Relaxed structures from a DFT study of CF3C(O)CC(CF3)O adsorbed on Cu(111)

They can include metastable forms and reference structures, such as a clean host or a free molecule. Learned potentials proposed many of the starting structures, and made any amorphous part.

A slab (C5Cu100F6O2), relaxed in rev-vdW-DF2 with the first 50 atoms held:
113
Lattice="12.7551 0 0 -6.3776 11.0463 0 0 0 25" pbc="T T F"
Cu 1.275 0.736 6
Cu 3.826 0.736 6
Cu 6.378 0.736 6
Cu 8.929 0.736 6
Cu 11.48 0.736 6
Cu 0 2.946 6
Cu 2.551 2.946 6
Cu 5.102 2.946 6
Cu 7.653 2.946 6
Cu 10.204 2.946 6
Cu -1.276 5.155 6
Cu 1.275 5.155 6
Cu 3.826 5.155 6
Cu 6.378 5.155 6
Cu 8.929 5.155 6
Cu -2.551 7.364 6
Cu 0 7.364 6
Cu 2.551 7.364 6
Cu 5.102 7.364 6
Cu 7.653 7.364 6
Cu -3.827 9.573 6
Cu -1.276 9.573 6
Cu 1.275 9.573 6
Cu 3.826 9.573 6
Cu 6.378 9.573 6
Cu 0 0 8.083
Cu 2.551 0 8.083
Cu 5.102 0 8.083
Cu 7.653 0 8.083
Cu 10.204 0 8.083
Cu -1.276 2.209 8.083
Cu 1.276 2.209 8.083
Cu 3.826 2.209 8.083
Cu 6.378 2.209 8.083
Cu 8.929 2.209 8.083
Cu -2.551 4.418 8.083
Cu 0 4.418 8.083
Cu 2.551 4.418 8.083
Cu 5.102 4.418 8.083
Cu 7.653 4.418 8.083
Cu -3.827 6.628 8.083
Cu -1.276 6.628 8.083
Cu 1.275 6.628 8.083
Cu 3.826 6.628 8.083
Cu 6.378 6.628 8.083
Cu -5.102 8.837 8.083
Cu -2.551 8.837 8.083
Cu 0 8.837 8.083
Cu 2.551 8.837 8.083
Cu 5.102 8.837 8.083
Cu 7.646 1.472 10.147
Cu -1.277 3.676 10.141
Cu 6.377 3.675 10.141
Cu 8.929 3.671 10.148
Cu -2.558 5.881 10.137
Cu -0.011 5.897 10.14
Cu 2.55 5.9 10.146
Cu 5.111 5.896 10.137
Cu 7.657 5.88 10.138
Cu -3.83 8.105 10.149
Cu -1.287 8.108 10.143
Cu 1.27 8.108 10.149
Cu 3.826 8.107 10.148
Cu 6.381 8.104 10.142
Cu -0.006 10.317 10.146
Cu 5.102 10.314 10.146
Cu 0.032 1.455 10.189
Cu 2.544 1.49 10.196
Cu 5.07 1.462 10.185
Cu 10.208 1.47 10.15
Cu 1.28 3.684 10.156
Cu 3.821 3.687 10.154
Cu -5.091 10.314 10.18
Cu -2.573 10.328 10.192
Cu 2.547 10.314 10.151
Cu 6.366 0.743 12.215
Cu 8.923 0.742 12.213
Cu 11.481 0.734 12.216
Cu 7.656 2.942 12.211
Cu 10.199 2.939 12.216
Cu -0.031 2.96 12.183
Cu 5.132 2.974 12.199
Cu 2.573 3.084 12.219
Cu -1.282 5.147 12.207
Cu 6.377 5.149 12.206
Cu 8.925 5.135 12.207
Cu 1.248 5.226 12.182
Cu 3.852 5.225 12.186
Cu -2.534 7.309 12.179
Cu 7.618 7.307 12.184
Cu -0.007 7.382 12.212
Cu 2.545 7.395 12.211
Cu 5.095 7.378 12.21
Cu -3.859 9.449 12.227
Cu -1.254 9.571 12.183
Cu 1.271 9.589 12.217
Cu 3.812 9.586 12.212
Cu 6.336 9.556 12.195
Cu 1.287 0.691 12.333
Cu 3.806 0.804 12.334
C 2.545 0.749 14.013
O 2.191 3.101 14.178
O -3.482 9.444 14.186
C 2.125 1.93 14.666
C -3.407 10.616 14.667
F -1.287 10.242 15.635
F 0.021 2.305 15.671
C 1.284 1.893 15.966
C -2.543 10.659 15.953
F 1.181 0.658 16.504
F 3.95 0.851 16.482
F 1.78 2.723 16.899
F -3.023 9.835 16.899
